DFT results

OsOCl2 in Immm, No. 71, N(O), 1 in 9 by DFT-LDA (remark: doubtful: it includes the strain energy of another functional's geometry) → energy of substitution 1.64 eV